{"compound": "ScSbO4", "space_group": "P2/c", "method": "r²SCAN+rVV10", "density [g/cm3]": 5.44, "energy relative to the most stable decomposition products [meV/atom]": 9, "E_coh [eV per atom]": 5.69}
{"compound": "KPt₄", "space_group": "P6₃/mmc, #194", "method": "r²SCAN", "density [g/cm3]": 9.71, "energy relative to the most stable decomposition products [meV/atom]": 197, "E_coh [eV per atom]": 4.71, "DOS(EF) [per eV per atom]": 0.93}